DFT results

rev-vdW-DF2 run on elementary step WO2F* + * → WO2* + F* on tetragonal WSi2(112) with Si termination (remark: this method missed its lab check) finished: activation barrier from the adsorbed reactant = 0.51 eV
rev-vdW-DF2 run on the reaction Al(Me-amd)* → Al* + Me-amd* on Al/Ir-terminated IrAl(110), Me-amd: N,N'-dimethylacetamidinate (remark: this method missed its lab check; the saddle has no imaginary mode on a rigid slab; DFT didn't follow the whole path) finished: activation barrier from the adsorbed reactant = 1.30 eV
r2SCAN+rVV10//rev-vdW-DF2 run on Al(C2H5)3Cl(a) → Al(C2H5)2Cl(a) + C2H5(a), CoAl(110), Al/Co termination (remark: the same calculation in rev-vdW-DF2 missed its lab check; close to its periodic image, so may depend on the cell's size; the barrier may be too low, as DFT didn't follow the whole path; the slab's lower magnetic state isn't used) finished: activation barrier from the adsorbed reactant = 0.10 eV
RPBE//rev-vdW-DF2 run on reaction SiH* → H* + Si* on Ni/Si-terminated NiSi(010) (axes b < a < c) finished: activation barrier from the adsorbed reactant = 0.22 eV
r2SCAN+rVV10//rev-vdW-DF2 run on the reaction cyclo[CH2CH2CH2CHCH2CH2CHCH]* → cod* + H* on Al-terminated θ-CuAl2(001), cod: 1,5-cyclooctadiene (remark: the same calculation in rev-vdW-DF2 missed its lab check; the surface itself rearranges) finished: activation barrier from the adsorbed reactant = 1.21 eV
optB88-vdW//rev-vdW-DF2 run on reaction Ti(CH3C(CH3)O)* → Ti* + CH3C(CH3)O* on Si-terminated C54-TiSi2(111) (remark: the same calculation in rev-vdW-DF2 missed its lab check; the barrier may be too low, as DFT didn't follow the whole path) finished: activation barrier from the adsorbed reactant = 1.50 eV
optB88-vdW//rev-vdW-DF2 run on B2_ad → 2 B_ad on Ir(111) (remark: the same calculation in rev-vdW-DF2 missed its lab check) finished: activation barrier from the adsorbed reactant = 0.71 eV
rev-vdW-DF2 run on AlH2F(a) → AlH2(a) + F(a) on the Ru(0001) facet (remark: this method missed its lab check) finished: activation barrier from the adsorbed reactant = 1.93 eV, energy of the transition state relative to the gas-phase reactant = -1.58 eV
RPBE//rev-vdW-DF2 run on elementary step TiNF2* → TiNF* + F* at the N/Ti-terminated (100) surface of TiN finished: activation barrier from the adsorbed reactant = 2.01 eV
optB88-vdW//rev-vdW-DF2 run on decomposition of adsorbed MoF5 to adsorbed MoF4 and adsorbed F on the silicon-terminated (10-11) face of hexagonal MoSi2 (remark: the same calculation in rev-vdW-DF2 missed its lab check; the surface itself rearranges; it probably has a faster way to split; further bonds break past the saddle) finished: activation barrier from the adsorbed reactant = 0.16 eV, energy of the transition state relative to the gas-phase reactant = -2.30 eV
r2SCAN+rVV10//rev-vdW-DF2 run on the reaction iPr-amd* → CH3CH(CH3)NC(CH2)NCH(CH3)CH3* + H* on Si-terminated CoSi2(111), iPr-amd: N,N'-diisopropylacetamidinate (remark: the same calculation in rev-vdW-DF2 missed its lab check) finished: activation barrier from the adsorbed reactant = 0.72 eV
optB88-vdW//rev-vdW-DF2 run on surface reaction PH_ad → H_ad + P_ad on the Ni termination of δ-Ni2Si(100) (unit cell with b < a < c) (remark: the same calculation in rev-vdW-DF2 missed its lab check) finished: activation barrier from the adsorbed reactant = 0.13 eV
RPBE//rev-vdW-DF2 run on CH2CO* → CH2* + CO* step on Si-terminated RhSi(011), MnP prototype, with b < a < c finished: activation barrier from the adsorbed reactant = 0.72 eV, energy of the transition state relative to the gas-phase reactant = -0.15 eV
rev-vdW-DF2 run on CH3OH(a) → CH2OH(a) + H(a) on the Ni(111) facet (remark: this method missed its lab check) finished: activation barrier from the adsorbed reactant = 0.81 eV, energy of the transition state relative to the gas-phase reactant = 0.24 eV
r2SCAN+rVV10//rev-vdW-DF2 run on HCOOH* dissociation into HCO* and OH* on W(110) (remark: the same calculation in rev-vdW-DF2 missed its lab check) finished: activation barrier from the adsorbed reactant = 0.27 eV, energy of the transition state relative to the gas-phase reactant = -1.85 eV
RPBE//rev-vdW-DF2 run on the reaction MoBr4* → MoBr3* + Br* on Mo(110) precovered with 8.0 N per nm², 1.12 nm² cell (remark: the layer rearranges into a higher form than its reference, and a lower one may exist; an adsorbed state may be short-lived; it may split as it lands; the saddle has no imaginary mode on a rigid slab) finished: activation barrier from the adsorbed reactant = 0.44 eV